Calculated properties

When RhCl(CO)2* on Si-terminated RhSi(011) (MnP prototype, b < a < c) at a preadsorbed Si coverage of 12.6 nm⁻² (cell cross-section 1.58 nm^2) is calculated with rev-vdW-DF2 (remark: the surface itself rearranges; an adsorbed state may be short-lived; it may split as it lands; the search may have missed a lower arrangement of the layer), the smallest bond length between Rh of the adsorbate and Si of the surface is 2.37 angstrom, the smallest bond length between Cl of the adsorbate and Si of the surface is 2.17 angstrom, the longest Rh–C bond in the adsorbed species is 1.93 angstrom, the intra-adsorbate C–O bond length is 1.15 angstrom and the intra-adsorbate Rh–Cl bond length is 2.72 angstrom.
When Al(CH2CHCH2)(C2H5)2 adsorbed on Al-terminated NiAl(100) is calculated with detailed balance with unit sticking on RPBE//rev-vdW-DF2 (remark: the same calculation in rev-vdW-DF2 missed its lab check on binding energies; some starts fell apart, so it may be short-lived), the lg(k_des/s⁻¹) at T = 200 °C is 6.7, the lg(k_des/s⁻¹) at T = 300 °C is 9.0 and the lg(k_des/s⁻¹) at T = 400 °C is 10.5.
We ran ωB97M-V/SMD//B3LYP-D4 on hydrolysis of the Zr–O bond in the ZrO2 cluster model Zr(OH)3-OZr(OH)3 by H2O in aqueous solution (1 further explicit water, in pure water, hydrolysis) (remark: this method missed its lab check; the metal has fewer neighbors than in many solids, so may react far more easily than its film; the metal may hold too few waters; ωB97M-V's barriers on metals are below measured ones; forms with a further bridge, which can be much lower, were left out) and found that its ΔG‡(25 °C, largest rise from reactants or any earlier minimum) is 50.1 kJ mol⁻¹ and its decadic logarithm of the Eyring–Polanyi rate per bond in s⁻¹ at 25 °C in neat water is 4.0.
We ran HISS on interstitial H near the interface of Si3N4 on the polar faces of GaN (2.5 Å into the GaN from interface 2, the N face, (000-1), of GaN against Si3N4, bonded to 1 N at charge +1, bonded to 2 Ga at charge -1) (remark: one site in one model; the same calculation in HSE06 missed its lab check) and found that its +1/-1 CTL relative to the GaN VBM is 3.49 eV.
When the 11 O atoms (those within 4 Å of the defect) at interstitial H (charge -1; as H on metal; nearest metals Zn at 1.6 Å, Zn at 1.8 Å, Ga at 2.9 Å, Zn at 3.2 Å and Zn at 3.3 Å) in amorphous Ga-Zn-O with Ga:Zn = 1:1 is calculated with r2SCAN meta-GGA (remark: not checked against measurements; a learned potential made the glass; usually not the lowest form at this charge; without the cell's charged background, about 0.2 eV higher per unit of positive charge), the average initial-state O 1s core-level binding energy shift relative to the same atoms in the defect-free structure is -0.04 eV.
We ran r2SCAN+rVV10 on the reaction NH3 → NH2* + H* (dissociative adsorption) on bare monoclinic HfO2(-111) (slab area 1.31 nm² per cell) and found that its E_HOMO (slab, vs. vacuum, before reaction) is -6.86 eV, its E_LUMO of the slab vs. vacuum (before the step) is -2.34 eV and its transition-state shift in the cell's outward dipole with respect to the surface before the reaction step is 0.15 e Å.
We ran r2SCAN molecular dynamics on the recoil ejection of AlCl2 from the surface of initially bare Al(100), then modified (added Cl: 18.9 per nm²) (kick along the outward normal to the group AlCl2 as a whole, which has 2 Al-Cl bonds to the surface and whose Al lies 1.30 Å below the highest atom, 1.27 nm² cell at 0 K, one trajectory after a recoil of 2.353 eV, the departing fragment being the kicked atoms with any ligands that hung on them, less any that have broken away) (remark: may be off, as the trajectory didn't conserve energy well) and found that its Δz_frag at t = 845.45 fs is 3.51 angstrom and its Δz_frag at t = 977.91 fs is 4.00 angstrom.
When Ar randomly substituted for Co in cubic CoSi2 [Fm-3m] (concentration 17% on the cobalt sublattice, 5.8 per 100 sites overall) is calculated with r2SCAN on PBEsol geometries (remark: the lattice partly rebuilt itself on relaxing; a cell changed shape, which a film might not allow), the approx. Co share of PDOS(EF) is 69 %, the approx. Si share of PDOS(EF) is 29 % and the approx. Ar share of PDOS(EF) is 2 %.
We ran harmonic transition-state theory on rev-vdW-DF2 on the reaction Rh(C2H4)2(acac)* → Rh(CH3C(O)CHC(CH2)O)(C2H4)2* + H* on Rh(111) precovered with 15.9 Si per nm² (1.57 nm² cell, acac: acetylacetonate) (remark: this method missed its lab check on clean surfaces' barriers) and found that its log10 of the forward rate coefficient in s⁻¹ at 200 °C is -5.1, its log10 of the forward rate coefficient in s⁻¹ at 300 °C is -2.1, its log10 of the forward rate coefficient in s⁻¹ at 400 °C is 0.1, its lg(k_rev/s⁻¹) at 300 °C, site-normalised, unit coverages is -9.0 and its log10 of the reaction probability per gas-surface collision at 300 °C is -12.1.
When the Nb(CH3)3Cl2 + CH3OH → Nb(CH3O)(CH3)2Cl2 + CH4 protolysis transition state in the gas phase (on the singlet surface) is calculated with ωB97X-D3(BJ), the imaginary-mode wavenumber (magnitude) is 1311 1/cm, the d(Nb–H) of the additional bond between the reactants is 2.07 angstrom, the MBO of the extra Nb–H bond between the two reactants is 0.17 and the Σq_Hirshfeld (atoms of reactant 1) is -0.04 e.
We ran ωB97M(2) with measured sublimation enthalpies on the reaction Cu(hfac)2(g) + 21/4 O3(g) → Cu(s) + 5/2 CF4(g) + 7/4 CO2(g) + 23/4 CO(g) + 21/4 O2(g) + 2 HF(g) (hfac: hexafluoroacetylacetonate) (remark: the same calculation in ωB97M-V missed its lab check) and found that its ΔH_298K for the reaction is -20.63 eV.
When the reaction Al* + 3 F* + 2 Ga(NMe2)3(g) → Al vacancy + AlF(NMe2)2(g) + 2 GaF(NMe2)2(g) at a top Al atom (originally bonded to 6 F) on α-AlF3(01-12) at the hexacoordinated surface site (1.92 nm^2 surface supercell) is calculated with r2SCAN+rVV10 (remark: this method missed its lab check on which materials etch), the total reaction energy per atom removed is 6.30 eV.
When diamond (space group Fd-3m) doped with 3.12 at.% substitutional bismuth on carbon sites (5.5×10²¹ atoms/cm³) (neutral dopants on a regular lattice, r2SCAN cell of the dopant-free crystal, SOC off) is calculated with TASK on r2SCAN geometries (remark: not checked against measurements; its carriers are neither clearly free nor bound), the mean energy of the Bi s level in the conduction band (above the valence band edge) is 4.02 eV, the bottom of the Bi s level in the conduction band (above the valence band edge) is 3.53 eV, the top of the Bi s level in the conduction band (above the valence band edge) is 4.40 eV, the filling of the Bi s level in the conduction band is 27 % and the share on Bi of the Bi s level in the conduction band is 34 %.
When the reaction MoO2I* → MoOI* + O* on Mo(111) is calculated with harmonic transition-state theory on r2SCAN+rVV10//rev-vdW-DF2 (remark: the same calculation in rev-vdW-DF2 missed its lab check on barriers; a pose with a barely broken bond is lower), the log10 of the forward rate coefficient in s⁻¹ at 200 °C is 5.1, the log10 of the forward rate coefficient in s⁻¹ at 300 °C is 6.5 and the log10 of the forward rate coefficient in s⁻¹ at 400 °C is 7.5.
When a C atom (in C8H17CoN2; bonded to 3 H and C; C-C 1.52 Å; one of 4 alike) of the adsorbed product of the step O-H* + Co(iPr-amd)2 → O-Co(iPr-amd)* + HiPr-amd (iPr-amd = N,N'-diisopropylacetamidinato) on α-cristobalite SiO2(101) with 4.9 Q³ silanols/nm² (adsorption density 0.61 nm⁻²) is calculated with HSE06 ΔSCF on r2SCAN+rVV10 geometries (remark: its lab check passed, but had no case like this; the product may have lower forms), the binding energy Eb of the carbon 1s level with respect to the vacuum level of the surface without adsorbates (calibrated to one measured line) is 290.09 eV.
We ran optB88-vdW on rev-vdW-DF2 geometries on an ordered monolayer of the carboxylic acid C7H6O2 (R-COOH → RCOO* + H*, R = phenyl, H* on a surface anion) on bare tetragonal SrTiO3(001), SrO-ended (molecular coverage 4.95 nm⁻², 3 per periodic cell) (remark: this kind of calculation missed its lab check; such changes were mostly too negative) and found that its coating-induced vacuum level shift without band bending is 1.65 eV.
We ran HSE06 hybrid DFT on Se_O in monoclinic Ga2O3 (4-fold Ga-coordinated O site, mean distance 2.01 Å, total magnetic moment 0 μB for q = +4 and 1 μB for q = +3, metastable configuration for q = +3) (remark: it has rearranged away from the named sites; one charge is never the lowest (negative U); an unsure charge correction; such energies were too low in their lab check) and found that its vertical electron photoionization energy of the defect in charge state +3 is 3.96 eV.
When a C atom (in C4H10N; bonded to 3 H and C; one of 2 alike) of the adsorbed product of the step SiH2(NEt2)2 → SiH2(NEt2)* + NEt2* on p(2×2) asymmetric-dimer reconstruction of clean Ge(100) (adsorption density 0.78 nm⁻²) is calculated with r2SCAN ΔSCF on r2SCAN+rVV10 geometries (remark: its lab check passed, but had no case like this; the product may have lower forms), the binding energy Eb of the carbon 1s level with respect to the vacuum level of the surface without adsorbates (calibrated to one measured line) is 289.64 eV.
When the gas-phase insertion Ti(CH3)Cl3 + SiCl2 → Ti(SiCl2CH3)Cl3 is calculated with PBE0-D3(BJ)//ωB97X-D3(BJ) (remark: the same calculation in ωB97M-V missed its lab check on activation energies), the ΔH‡(298 K) relative to separated reactants on the singlet surface is -4.5 kJ mol⁻¹.
When the reaction Sc(cyclo[C(CH2)CHCHCHCH])(MeCp)* → Sc(MeCp)* + cyclo[C(CH2)CHCHCHCH]* on Sc/Si-terminated ScSi(010) (axes c < a < b) is calculated with optB88-vdW//rev-vdW-DF2 (remark: this method puts whole depositions too far uphill), the ΔrE for separately adsorbed species is 0.79 eV.
We ran HSE06 hybrid DFT on the (In_Ga + Fe_Ga) complex in wurtzite GaN (charge +1, spin 2, about Cs symmetry, nucleus: Ga with 4 N at 1.93 to 1.96 Å, 3.22 Å from the atom with the most spin, mean of 2 alike) (remark: the isotropic part lacks core polarization) and found that its ⁶⁹Ga isotropic hyperfine coupling is 11.7 MHz and its ⁶⁹Ga anisotropic hyperfine parameter b (A∥ = a + 2b) is 1.41 MHz.
We ran r2SCAN-D4//ωB97X-D3(BJ) on the gas-phase dissociative electron attachment e⁻ + CrO2(OH)(OtBu) → CrO(OH)(OtBu)⁻ + O (remark: not checked against measurements; the double hybrid and the other functionals disagree) and found that its thermodynamic threshold (T = 0 K) is 3.86 eV.
When Pd_Ga in zincblende GaP (charge 0, spin 3/2, about Td symmetry, nucleus: Pd with 4 P at 2.36 Å, part of the defect and with the most spin) is calculated with HSE06 hybrid DFT (remark: transition-metal guests' couplings missed their lab check; the ground state is unsure; the orbital term is left out, and may be large), the anisotropic hyperfine parameter b for ¹⁰⁵Pd (A∥ = a + 2b) is 0.00 MHz.
We ran r2SCAN molecular dynamics on the recoil ejection of Ru from the surface of Ru(0001), with a quarter layer of O in hcp hollows (2×2) (θ = 0° kick along the outward normal to Ru, anchored by 10 Ru-Ru and 1 Ru-O bonds, 1.14 Å below the highest atom, 1.01 nm² cell, 0 K) (remark: this method missed its lab check on differences between elements' cohesive energies; it probably has to squeeze past another atom) and found that its energy threshold for recoil-induced ejection (E_thr) is 9.21 eV and its Eth(recoil)/E_removal(frozen atoms) is 1.07.
When an In atom (bonded to 6 O; to 5 O without the defect; 3.73 Å from the defect) at an O vacancy (charge 0; the missing O was bonded to 2 In and 2 Zn; nearest metals Zn at 1.5 Å, In at 1.9 Å, In at 2.3 Å, Zn at 2.3 Å and Zn at 3.5 Å) in amorphous In-Ga-Zn oxide (In:Ga:Zn = 3:1:1) is calculated with HSE06 on r2SCAN geometries (remark: such values missed their lab check, which had only other elements; a learned potential made the glass; it may ionize in a larger cell), the ¹¹⁵In quadrupolar coupling constant C_Q is 308 MHz.
We ran r2SCAN+rVV10 on the short-circuited TiN(111)/wz-Al0.67Sc0.33N(0001)/TiN(111) heterostructure with each electrode terminated by its Ti plane (8 cation monolayers, minority cation in zigzag chains, rock-salt TiN adapted to the film's in-plane lattice, sharp single-domain model, top contact with its interfacial metal plane replaced by Pt, polarization pointing from the bottom interface toward the top) (remark: not checked against measurements; the electrode is strained by up to 5.6%; an electrode reconstructed) and found that its shift of the electron Schottky barrier at the upper interface relative to the unmodified interface is 0.55 eV.
We ran PBEsol ΔSCF on r2SCAN+rVV10 geometries on a surface Co atom (bonded to 9 Co, and to C and W of the adsorbate; 0.1 Å above the adsorbate-free surface's top heavy atom; one of 2 alike) beside intact adsorbed W(CO)6 on clean Co(0001) (adsorption density 1.19 nm⁻²) (remark: its lab check passed, but had no case like this; at best metastable, as a reacted form is lower; about the mean of a spin-split line) and found that its Co 2p3/2 BE shift from the substrate signal is 0.10 eV.
When the etch step (*Si)(*SiH)2Si(NH2) + HF(g) → (*Si)(*SiH)SiF(NH2) + *SiH2 (HF breaking the Si-Si chain bond) on Si(110):H (1 H per top Si) (supercell cross-section 1.25 nm²) is calculated with HSE06-D3(BJ)//r2SCAN+rVV10 with a CCSD(T) cluster correction (remark: not checked against measurements), the adsorption energy E_ads before reaction (negative = exothermic) is -0.44 eV and the energy change on forming the product from the separated reactants is -0.06 eV.
When the reaction SnCl2(g) → SnCl2* (addition to dangling bonds; the Sn atom bridges the two sites) at the two atoms of one dimer (bare Ge and bare Ge) on otherwise Cl-covered Si(001)-2×1 (2.36 nm² cell) is calculated with rev-vdW-DF2//r2SCAN+rVV10 (remark: not checked against measurements; one of the step's bonds has already formed), the adsorption energy E_ads of the reactant (negative = exothermic) is -0.77 eV.
When the gas-phase dissociative electron attachment e⁻ + SbCl3(PMe3) → SbCl2(PMe3)⁻ + Cl is calculated with B2GP-PLYP-D3(BJ)//ωB97X-D3(BJ) (remark: not checked against measurements), the thermodynamic threshold (T = 0 K) is 1.32 eV.
When Ir on Cd's site in zinc-blende CdS [F-43m] is calculated with HSE06 hybrid DFT (remark: spin-orbit coupling matters here, and is left out; less sure for a partly filled d or f shell; a charge may not be stable), the (3+/2+) level relative to the valence band maximum is 0.05 eV and the (3+/2+) level's depth below the conduction band minimum is 2.06 eV.
When the reaction ZnEt* → Zn* + Et* (further dissociation; following ZnEt2 → ZnEt* + Et*; the grafted Zn is bonded to three W of the surface) on clean W(110) (periodic surface cell, 1.13 nm²) is calculated with rev-vdW-DF2//r2SCAN+rVV10 (remark: not checked against measurements), the energy change of the reaction is -0.03 eV and the reaction energy for forming the product at the most favourable site found is -0.55 eV.